DFT results

Formula, Space group, Case, Method, Remark, Highest saddle-point energy relative to the substitutional solute [eV]
Ta, "Im-3m, cubic", diffusion of interstitial chromium, PBEsol on r2SCAN geometries, the same calculation in r2SCAN missed its lab check, 3.62